Calculated properties

Compound, System, Functional, Remark, ⁶⁷Zn C_Q [MHz]
a-InGaZnO4 model prepared by cooling at 270 K/ps, "Zn atom (bonded to 5 O at 1.92 to 2.13 Å), undefected host, quenched structure no. 3", LAK on r²SCAN geometries, such values missed their lab check; a learned potential made the glass, -24.5